crystal  space group  case  method  result
GeSi7  P3m1, No. 156  -  PBE  calculated bandgap energy 0.4 eV
Ru2Au2CdGe  P-6m2  -  MACE-MPA-0 (machine-learned potential)  formation energy per atom 0.3 eV atom⁻¹
In4Ga2P3Sb3  Cm, No. 8  under biaxial strain of +0.8% in the (001) plane  LAK  V/N 30 Å^3/atom
WMoO6  Pmm2, No. 25  +0.75% uniaxial strain parallel to [001]  PBEsol  strain energy 0.167 meV atom⁻¹; axial stress under uniaxial loading (tensile positive) 1.006 GPa